Calculated properties

4H-SiC, nearest-neighbor O_i–O_i pair, 4H polytype, charge 0, on the C site with 4 Si at 1.88 to 1.90 Å, atom: O with 1 C at 1.42 Å and 2 Si at 1.69 to 1.90 Å, part of the defect | DFT-r2SCAN | Bader charge of O (ground state): -1.48 e
amorphous In-Zn oxide (In:Zn = 5:1), Zn atom (bonded to 4 O; 3.80 Å from the defect) at interstitial H (charge +1; as a hydroxyl; nearest metals In at 2.4 Å, Zn at 2.5 Å, In at 2.6 Å, Zn at 2.9 Å and In at 3.2 Å) | HSE06 on r2SCAN geometries (remark: such values missed their lab check; a learned potential made the glass) | quadrupole coupling C_Q of ⁶⁷Zn: 21.1 MHz
two-atom system of uncharged Sr and Rh in free space, lowest state found, impact parameter b = 0, vs. E_cm | scalar-relativistic MP2 (remark: not checked against measurements; less sure, as one determinant describes the pair poorly; far from CCSD(T), as second order isn't enough) | distance of closest approach (at 1 eV): 1.731 Å | distance of closest approach (at 3 eV): 1.665 Å
loss of one H atom from adsorbed CH2N to the surface, forming HCN* and H*, on Al-terminated Al3Ti(110) | rev-vdW-DF2 | C-H distance in the transition state (breaking bond): 1.63 Å | magnitude of the transition state's imaginary frequency (rigid slab): 749 cm-1 | net Bader charge on the adsorbate in the transition state: -2.57 e | zero-point correction to the forward barrier: -0.16 eV
loss of one F atom from adsorbed SiH3F to the surface, forming SiH3* and F*, on Si-terminated TaSi2(10-12) | r2SCAN+rVV10//rev-vdW-DF2 (remark: the same calculation in rev-vdW-DF2 missed its lab check) | activation barrier from the adsorbed reactant: 0.55 eV | energy of the transition state relative to the gas-phase reactant: -0.56 eV
fluorinated bixbyite Y2O3(111), F areal density 3.1 × 10¹⁴ cm⁻², reaction Y(hfac)3* → Y vacancy + Y(hfac)3(g) at a top Y atom (originally bonded to 3 O and 3 F), 1.94 nm^2 surface supercell | ωB97M-V//r2SCAN+rVV10 (remark: not checked against measurements; a state may be metastable) | desorption energy of the etch product: 6.49 eV
bixbyite In2O3 (Ia-3), nearest-neighbor N_O–F_i pair, charge -1, spin 1/2, about C1 symmetry, nucleus: F with 4 In at 2.22 to 2.41 Å and 4 O at 2.44 to 2.53 Å, part of the defect, 4.14 Å from the atom with the most spin | PBEsol on HSE06 geometries (remark: a lower, rearranged state exists) | net spin on the atom (in its Voronoi cell): -0.001 electrons
2nd TS of Si-Ge scission in SiGe wet etching (etchant HF, water solvent, cluster model SiH2(OH)-Ge(SiH3)3), 3 further explicit waters, etchant at 1 mol/L, associative path; at this point: Si-Ge breaks | ωB97M-V/SMD//B3LYP-D4 (remark: the vibrations don't confirm a saddle) | Si-Ge Wiberg bond order (bond to the leaving group): 0.09 | intrinsic atomic orbital charge on the central Si: 1.42 e | intrinsic atomic orbital charge on the leaving Ge: -0.61 e
hydroxylated monoclinic ZrO2(-111), with 4.5 bridging OH per nm², reaction MoCl5 → MoCl4* + Cl* at a full inhibitor layer of acetylacetone (enol) (bound by Hacac + OH* → C5H7O2* + H2O; 3.0 per nm²), 1.33 nm² cell | r2SCAN+rVV10 (remark: not checked against measurements; an unconfirmed saddle) | transition-state energy (relative to the separated reactants): 0.08 eV | shift of the transition-state energy by the inhibitor (inhibited less uninhibited surface, each at its best site): 3.01 eV
bare C54-phase TiSi2(001), reaction Ru(tmm)(CO)3 → Ru(CO)3* + tmm* (Ru(tmm)(CO)3 = tricarbonyl(trimethylenemethane)ruthenium) at a full inhibitor layer of aniline (bound by aniline → C6H6N* + H*; 4.5 per nm²), simulation cell cross-section 1.57 nm² | r2SCAN+rVV10 (remark: not checked against measurements; from a constrained structure, not a true saddle; the inhibitors move aside, over an unknown barrier; the slab has a lower form) | transition-state energy (relative to the separated reactants): 3.45 eV | activation barrier (from the adsorbed state): 3.87 eV | shift of the transition-state energy by the inhibitor (inhibited less uninhibited surface, each at its best site): 6.16 eV
Σ5 (001) twist grain boundary in rock-salt HfN | DFT-PBEsol (remark: not checked against measurements) | grain boundary energy: 2.248 J/m²
rock salt AlN with Mg on 8.33% of the cation sites and Ti on 8.33% of the cation sites, stress-free, one quasi-random Al40Mg4Ti4N48 cell | r2SCAN+rVV10 | effective coordination number of N: 5.9 | mean bond length of N: 2.035 Å
gas-phase ligand exchange Cu(iPr-amd) + BH3 → CuH + BH2N(C(CH3)(NCH(CH3)2))(CH(CH3)2), iPr-amd: N,N'-diisopropylacetamidinate | transition-state theory with Eckart tunneling on PW6B95-D3(BJ)//ωB97X-D3(BJ) (remark: not checked against measurements; in ωB97M-V at 300 °C it's limited by collisions, so only an upper bound; overstated, as the saddle lies below the reactants; the pair may be trapped as a complex) | log10 of the rate constant in cm³ molecule⁻¹ s⁻¹ (100 °C, high-pressure limit): -9.2 | log10 of the rate constant in cm³ molecule⁻¹ s⁻¹ (200 °C, high-pressure limit): -9.2 | log10 of the rate constant in cm³ molecule⁻¹ s⁻¹ (300 °C, high-pressure limit): -9.1 | log10 of the rate constant in cm³ molecule⁻¹ s⁻¹ (400 °C, high-pressure limit): -9.1
atomic O adsorbed on bare TiN(111), ending in Ti, 1.08/nm² coverage | RPBE (remark: the same calculation in r2SCAN+rVV10 missed its lab check; the slab's magnetism is unchecked) | adsorption energy (negative if bound): -8.01 eV | adsorption energy (against half a free O2 molecule): -5.11 eV
(001) surface of tetragonal (P42/nmc) HfO2, indexed on the primitive cell, with water at a chemical potential of -1.0 eV from a free molecule's energy at 0 K, lowest termination found | r2SCAN+rVV10 (remark: this method missed its lab check) | surface energy: 1.46 J/m²
Si-terminated PtSi(011) with one Pt atom 4.0 Å below the surface replaced by Al, cell edges b₀ < a₀ < c₀ | RPBE on rescaled rev-vdW-DF2 geometries (remark: the same calculation in rev-vdW-DF2 missed its lab check on pure metals) | substitution energy (Al taken from solid Al, Pt returned to solid Pt): 1.82 eV